compound  space group  system  functional  computed smallest direct gap [eV]
ZnSiPSb  I212121  on the lattice of ZnSiPAs  mBEEF  0.715